DFT results

Calculations on pyrochlore Hg2Nb2O7 (+1% biaxial strain parallel to (001), zero out-of-plane strain) with GGA-PBE (remark: doubtful: it includes the strain energy of another functional's geometry) yield an E_strain of -7.489 meV per atom. Calculations on TiWO5 (space group Amm2) (+1.6% uniaxial strain along [010], other dimensions held) with MACE-MPA-0 (machine-learned potential) yield an E_strain of 3.581 meV per atom and a uniaxial tensile stress (negative in compression) of 5.190 GPa. Calculations on AlBN2 (space group P3m1) (uniaxial strain ∥ [11-20]: -1%) with PET-MAD-S 1.6 (machine-learned potential) yield an E_strain of 0.944 meV per atom and a uniaxial tensile stress (negative in compression) of -3.657 GPa. Calculations on anatase O2Ti (uniaxial strain ∥ [110]: +2%, transverse dimensions constant) with GFN1-xTB (tight binding) yield an E_strain of 3.240 meV per atom and a uniaxial tensile stress (negative in compression) of 4.975 GPa.